At the r2SCAN meta-GGA level, SrAlGeH (space group P3m1) shows a density of 4.02 g/cm³, an energy above competing phases of -60 meV/atom and a cohesive energy of 3.51 eV/atom.
According to r2SCAN meta-GGA, wolframite-type GaTaO₄ has a density of 8.22 g/cm³, an energy above competing phases of -15 meV/atom and a cohesive energy of 6.38 eV/atom.
At the r2SCAN meta-GGA level, BaSi₆ON₈ (space group Imm2) shows a density of 3.77 g/cm³, an energy above competing phases of -9 meV/atom and a cohesive energy of 5.99 eV/atom.
According to r²SCAN+rVV10, bulk Janus 3R-MoSeS has a density of 5.96 g/cm³, an energy above competing phases of 7 meV/atom and a cohesive energy of 4.79 eV/atom.
At the r2SCAN meta-GGA level, YRuH₃ (space group Pm-3m) shows a density of 6.67 g/cm³, an energy above competing phases of 69 meV/atom, a cohesive energy of 3.99 eV/atom and a states at Fermi level of 0.32 per eV per atom.
At the r2SCAN meta-GGA level, LiIr₃ (space group P6₃/mmc) shows a density of 17.97 g/cm³, a cohesive energy of 5.71 eV/atom and a states at Fermi level of 0.896 per eV per atom.
At the r2SCAN meta-GGA level, Hf₂S₃ (space group C2/m) shows a density of 7.61 g/cm³, an energy above competing phases of 5 meV/atom, a cohesive energy of 6.08 eV/atom and a states at Fermi level of 0.40 per eV per atom.
At the GGA-PBE level, K₂CoH₅ (space group P4/mmm) shows a density of 2.04 g/cm³, an energy above competing phases of -49 meV/atom and a cohesive energy of 2.41 eV/atom.
According to r2SCAN meta-GGA, SrSbSe₂I (space group Pnma) has a density of 5.03 g/cm³, an energy above competing phases of 44 meV/atom and a cohesive energy of 3.30 eV/atom.
According to r²SCAN+rVV10, Pa5AlSb3 (space group P63/mcm) has a density of 11.51 g/cm³, a cohesive energy of 5.63 eV/atom and a states at Fermi level of 1.514 per eV per atom.
According to r2SCAN meta-GGA, NaMnSb (space group P4/nmm) has a density of 4.19 g/cm³ and a cohesive energy of 2.71 eV/atom. In experiments on it, the density is 4.39 g/cm³ (Cu2Sb type, measured density).
According to GGA-PBE, NaZnSn (space group P4/nmm) has a density of 4.68 g/cm³, an energy above competing phases of 41 meV/atom, a cohesive energy of 1.91 eV/atom and a states at Fermi level of 0.33 per eV per atom.
At the r2SCAN meta-GGA level, ScCuZnP₂ (space group P3m1) shows a density of 4.82 g/cm³, an energy above competing phases of -21 meV/atom and a cohesive energy of 4.06 eV/atom.
According to r2SCAN meta-GGA, MgWO₄ (space group C2) has a density of 5.92 g/cm³, an energy above competing phases of 36 meV/atom and a cohesive energy of 6.13 eV/atom. As measured, MgWO4 (P2/c) has a density of 6.89 g/cm³.
At the r2SCAN meta-GGA level, ZrBeB (space group Pmma) shows a density of 5.22 g/cm³, a cohesive energy of 5.84 eV/atom and a states at Fermi level of 0.29 per eV per atom.
According to r2SCAN meta-GGA, Sc₂MgGaC (space group P4/mmm) has a density of 3.75 g/cm³, an energy above competing phases of 68 meV/atom, a cohesive energy of 4.54 eV/atom and a states at Fermi level of 0.53 per eV per atom.
At the r2SCAN meta-GGA level, CsVTeO₆ (space group C2) shows a density of 5.29 g/cm³, an energy above competing phases of 14 meV/atom and a cohesive energy of 4.62 eV/atom.
At the r2SCAN meta-GGA level, CeSi₂ (space group P6/mmm) shows a density of 5.52 g/cm³ and a states at Fermi level of 0.88 per eV per atom. Measurements on CeSi2 (body-centred tetragonal, I41/amd) find a density of 5.31 g/cm³.
At the r2SCAN meta-GGA level, SrCa₃Pt (space group I4mm) shows a density of 3.50 g/cm³, an energy above competing phases of 29 meV/atom, a cohesive energy of 3.23 eV/atom and a states at Fermi level of 0.55 per eV per atom.
According to r2SCAN meta-GGA, CeTh₂O₄Se₂ (space group I4/mmm) has a density of 8.80 g/cm³, an energy above competing phases of 50 meV/atom and a cohesive energy of 6.97 eV/atom.
At the r²SCAN+D4 level, Cu₃CdSeI₃ (space group P-3m1) shows a density of 5.80 g/cm³ and an energy above competing phases of 104 meV/atom.
According to optB86b-vdW, HgBr (space group I4/mmm) has a density of 7.65 g/cm³ and an energy above competing phases of -58 meV/atom. Experimentally, HgBr (I4/mmm) has a density of 7.51 g/cm³.
According to r2SCAN meta-GGA, Na₅YO₄ (space group Immm) has a density of 3.12 g/cm³, an energy above competing phases of 56 meV/atom and a cohesive energy of 4.07 eV/atom.
At the r2SCAN meta-GGA level, CaTiN₂ (space group P6₃/mmc) shows a density of 4.20 g/cm³ and a cohesive energy of 5.67 eV/atom.
According to r²SCAN+rVV10, Li₃Zn₂Co₃O₈ (space group R-3m) has a density of 5.60 g/cm³, an energy above competing phases of 59 meV/atom and a cohesive energy of 4.58 eV/atom.
According to GGA-PBE, NaPd2Zn3 (space group P6/mmm) has a density of 6.72 g/cm³, an energy above competing phases of 10 meV/atom, a cohesive energy of 2.36 eV/atom and a states at Fermi level of 0.23 per eV per atom.
According to r²SCAN+rVV10, NaCu₂S₂ (space group R-3m) has a density of 3.99 g/cm³, an energy above competing phases of 65 meV/atom, a cohesive energy of 3.69 eV/atom and a states at Fermi level of 0.29 per eV per atom.
According to r2SCAN meta-GGA, LiNbPd₆ (space group P6₃/mmc) has a density of 10.30 g/cm³, an energy above competing phases of 51 meV/atom, a cohesive energy of 4.41 eV/atom and a states at Fermi level of 0.69 per eV per atom.
According to r2SCAN meta-GGA, MgTa₃H₄ (space group C2/m) has a density of 11.31 g/cm³, an energy above competing phases of 152 meV/atom, a cohesive energy of 4.44 eV/atom and a states at Fermi level of 0.27 per eV per atom.
At the r2SCAN meta-GGA level, Mg₃N (space group P6₃/mmc) shows a density of 2.10 g/cm³, an energy above competing phases of 106 meV/atom, a cohesive energy of 2.95 eV/atom and a states at Fermi level of 0.25 per eV per atom.
According to r²SCAN+rVV10, Ba₃SnS₄ (space group R3m) has a density of 4.36 g/cm³, an energy above competing phases of 7 meV/atom and a cohesive energy of 4.79 eV/atom.
At the r2SCAN meta-GGA level, Be₅Al₃B₄ (space group I-42m) shows a density of 2.43 g/cm³, an energy above competing phases of 21 meV/atom, a cohesive energy of 4.60 eV/atom and a states at Fermi level of 0.12 per eV per atom.